First-principles data

Q: What does r²SCAN give for Ca₂HfS₄ [Pbam]?
A: The mean Bader atomic volume of calcium is 13.6 Å³, the mean Bader atomic volume of hafnium is 12.4 Å³ and the mean Bader atomic volume of sulfur is 29.7 Å³.

Q: What does r2SCAN+rVV10 give for Sr₅Sb₃O [I4/mcm]?
A: The mean Bader atomic volume of strontium is 21.1 Å³, the mean Bader atomic volume of antimony is 53.5 Å³ and the mean Bader atomic volume of oxygen is 19.0 Å³.

Q: What does r²SCAN give for Ca₃Sn [P6₃/mmc]?
A: The mean Bader atomic volume of calcium is 18.3 Å³ and the mean Bader atomic volume of tin is 59.8 Å³.

Q: What does r²SCAN give for CsSbO(OH)₄ [P-1]?
A: The mean Bader atomic volume of cesium is 35.2 Å³, the mean Bader atomic volume of antimony is 9.0 Å³, the mean Bader atomic volume of oxygen is 16.7 Å³ and the mean Bader atomic volume of hydrogen is 2.0 Å³.

Q: What does r2SCAN+rVV10 give for K₂HgBrCl₃ [R-3m]?
A: The mean Bader atomic volume of potassium is 21.2 Å³, the mean Bader atomic volume of mercury is 25.5 Å³, the mean Bader atomic volume of bromine is 44.1 Å³ and the mean Bader atomic volume of chlorine is 37.8 Å³.

Q: What does r²SCAN give for K₃YAs₂O₆ [P-3m1]?
A: The mean Bader atomic volume of potassium is 19.2 Å³, the mean Bader atomic volume of yttrium is 12.3 Å³, the mean Bader atomic volume of arsenic is 21.1 Å³ and the mean Bader atomic volume of oxygen is 15.9 Å³.

Q: What does r²SCAN give for MgPd4Ga3 [R3]?
A: The mean Bader atomic volume of magnesium is 5.3 Å³, the mean Bader atomic volume of palladium is 18.7 Å³ and the mean Bader atomic volume of gallium is 13.3 Å³.

Q: What does r²SCAN give for Tb3Zn11 [Immm]?
A: The mean Bader atomic volume of terbium is 17.6 Å³ and the mean Bader atomic volume of zinc is 17.4 Å³.

Task: estimate the r²SCAN result for SrYRu2Si2 [P4mm].
Answer: mean Bader atomic volume of strontium 21.2 Å³, mean Bader atomic volume of yttrium 20.4 Å³, mean Bader atomic volume of ruthenium 19.8 Å³ and mean Bader atomic volume of silicon 23.8 Å³

Q: What does r2SCAN+U give for FeScF6 [R-3]?
A: The mean Bader atomic volume of iron is 7.2 Å³, the mean Bader atomic volume of scandium is 8.2 Å³ and the mean Bader atomic volume of fluorine is 15.6 Å³.

Q: What does r²SCAN give for MnNi₃Al₂ [P-3m1]?
A: The mean Bader atomic volume of manganese is 10.7 Å³, the mean Bader atomic volume of nickel is 16.1 Å³ and the mean Bader atomic volume of aluminum is 6.1 Å³.

Q: What does r²SCAN give for LaY₅P₆ [C2/m]?
A: The mean Bader atomic volume of lanthanum is 20.9 Å³, the mean Bader atomic volume of yttrium is 15.3 Å³ and the mean Bader atomic volume of phosphorus is 31.3 Å³.

Task: estimate the r²SCAN result for TiNiIrGa [F-43m].
Answer: mean Bader atomic volume of titanium 9.0 Å³, mean Bader atomic volume of nickel 12.5 Å³, mean Bader atomic volume of iridium 20.9 Å³ and mean Bader atomic volume of gallium 11.8 Å³

Q: What does r²SCAN give for Y₃RhSe₂ [Immm]?
A: The mean Bader atomic volume of yttrium is 15.9 Å³, the mean Bader atomic volume of rhodium is 33.6 Å³ and the mean Bader atomic volume of selenium is 32.0 Å³.

Q: What does r²SCAN give for W₂Cr₃Mn [R-3m]?
A: The mean Bader atomic volume of tungsten is 16.9 Å³, the mean Bader atomic volume of chromium is 10.9 Å³ and the mean Bader atomic volume of manganese is 11.3 Å³.

Q: What does r2SCAN+U give for K₆Na₂MnW₆O₂₄·12H₂O [R-3m]?
A: The mean Bader atomic volume of potassium is 19.4 Å³, the mean Bader atomic volume of sodium is 8.2 Å³, the mean Bader atomic volume of manganese is 7.1 Å³, the mean Bader atomic volume of tungsten is 9.0 Å³, the mean Bader atomic volume of oxygen is 16.6 Å³ and the mean Bader atomic volume of hydrogen is 1.9 Å³.

Q: What does r²SCAN give for Ba₄ZnAl₃ [Pmm2]?
A: The mean Bader atomic volume of barium is 35.3 Å³, the mean Bader atomic volume of zinc is 38.5 Å³ and the mean Bader atomic volume of aluminum is 38.6 Å³.

Task: estimate the r²SCAN result for NiCu₅Ge₂ [Pbam].
Answer: mean Bader atomic volume of nickel 11.5 Å³, mean Bader atomic volume of copper 11.3 Å³ and mean Bader atomic volume of germanium 14.4 Å³

Task: estimate the r2SCAN+rVV10 result for Nb₃SeI₃Br₄ [P3m1].
Answer: mean Bader atomic volume of niobium 14.7 Å³, mean Bader atomic volume of selenium 27.9 Å³, mean Bader atomic volume of iodine 37.9 Å³ and mean Bader atomic volume of bromine 31.4 Å³

Task: estimate the r²SCAN result for ScPd₅Zn₂ [I4/mmm].
Answer: mean Bader atomic volume of scandium 10.1 Å³, mean Bader atomic volume of palladium 17.4 Å³ and mean Bader atomic volume of zinc 11.0 Å³

Task: estimate the r2SCAN+U+rVV10 result for CsTiBr₄ [C2/c].
Answer: mean Bader atomic volume of cesium 39.3 Å³, mean Bader atomic volume of titanium 10.8 Å³ and mean Bader atomic volume of bromine 38.2 Å³

Task: estimate the r²SCAN result for CaPd₄AuSn₂ [R-3m].
Answer: mean Bader atomic volume of calcium 11.9 Å³, mean Bader atomic volume of palladium 18.8 Å³, mean Bader atomic volume of gold 18.5 Å³ and mean Bader atomic volume of tin 19.0 Å³

Task: estimate the r2SCAN+U result for Na₂Ni₃(PO₄)₂(OH)₂ [C2/m].
Answer: mean Bader atomic volume of sodium 9.2 Å³, mean Bader atomic volume of nickel 8.5 Å³, mean Bader atomic volume of hydrogen 1.5 Å³, mean Bader atomic volume of phosphorus 2.9 Å³ and mean Bader atomic volume of oxygen 14.1 Å³

Task: estimate the r2SCAN+rVV10 result for Na₂Ba₃PaS₆ [C2/m].
Answer: mean Bader atomic volume of sodium 10.0 Å³, mean Bader atomic volume of barium 26.9 Å³, mean Bader atomic volume of protactinium 20.9 Å³ and mean Bader atomic volume of sulfur 35.5 Å³

Q: What does r2SCAN+rVV10 give for LiInCl2 [Ima2]?
A: The mean Bader atomic volume of lithium is 3.5 Å³, the mean Bader atomic volume of indium is 31.3 Å³ and the mean Bader atomic volume of chlorine is 32.7 Å³.

Task: estimate the r²SCAN result for MgAg₇ [Fm-3m].
Answer: mean Bader atomic volume of magnesium 6.3 Å³ and mean Bader atomic volume of silver 19.0 Å³

Task: estimate the r2SCAN+rVV10 result for TaHPo₂ [R3m].
Answer: mean Bader atomic volume of tantalum 14.7 Å³, mean Bader atomic volume of hydrogen 5.6 Å³ and mean Bader atomic volume of polonium 34.0 Å³

Task: estimate the r²SCAN result for Ni₃S₈ [R-3].
Answer: mean Bader atomic volume of nickel 10.1 Å³ and mean Bader atomic volume of sulfur 18.5 Å³

Task: estimate the r2SCAN+rVV10 result for BaCuCmTe₃ [Cmcm].
Answer: mean Bader atomic volume of barium 28.2 Å³, mean Bader atomic volume of copper 16.5 Å³, Bader basin volume averaged over Cm sites 21.3 Å³ and mean Bader atomic volume of tellurium 41.1 Å³

Task: estimate the r²SCAN result for Sc₇Zr₃ [C2/m].
Answer: mean Bader atomic volume of scandium 17.0 Å³ and mean Bader atomic volume of zirconium 40.8 Å³

Q: What does r²SCAN give for FeCo [Cmmm]?
A: The mean Bader atomic volume of iron is 11.1 Å³ and the mean Bader atomic volume of cobalt is 11.7 Å³.

Task: estimate the r²SCAN result for Mg₈IrGa₂ [C2/m].
Answer: mean Bader atomic volume of magnesium 7.6 Å³, mean Bader atomic volume of iridium 59.1 Å³ and mean Bader atomic volume of gallium 46.7 Å³